| formula | system | theory | remark | infrared intensity I⊥ (per cell, field perpendicular to the surface plane) [km/mol] |
|---|---|---|---|---|
| amorphous SiO₂ surface model (OH coverage = 4.1 nm⁻²) | band of the rock of CH2 bonded to C and Si (mixed with the rock of CH3 bonded to C; one mode per cell) at the reacting site after the step O-H* + Si(nPr)Cl3 → O-Si(nPr)Cl2* + HCl, cell area 1.5 nm² | PBEsol | not checked against measurements; one small patch, and a learned potential made the glass; the product may have lower forms | 0.0 |
| otherwise H-covered Si(110) | band of the bend of SiH bonded to three Si (4 modes per cell) at the reacting site after the step SiH2Cl2(g) → SiH2Cl* + Cl* (at two bonded surface atoms (bare Ge and bare Ge)), 1.3 nm² cell | r²SCAN+rVV10 | not checked against measurements; this method's intensities are noisy on Si and Ge, and weak ones by twofold or more; the product may have lower forms | 2.0 |